With RPBE, we obtain for diffusive transport of magnesium along the Σ3[1-10](111) symmetric tilt GB in aluminum (fcc) (remark: the same calculation in r2SCAN missed its lab check) a migration barrier of the pair of substitutional Mg and a vacancy on Al sites (along [1-10]) of 0.56 eV and a migration barrier of the pair of substitutional Mg and a vacancy on Al sites (along [11-2]) of 0.56 eV.